According to transition-state theory on ωB97M(2)//PBE0-D3(BJ), the gas-phase reaction Hf(OMe)3(OEt) → Hf(OH)(OMe)3 + C2H4 (remark: not checked against measurements) has a log10 of the HPL rate constant k∞ in s⁻¹ at 200 °C of -16.9, a log10 of the HPL rate constant k∞ in s⁻¹ at 300 °C of -11.5 and a log10 of the HPL rate constant k∞ in s⁻¹ at 400 °C of -7.7.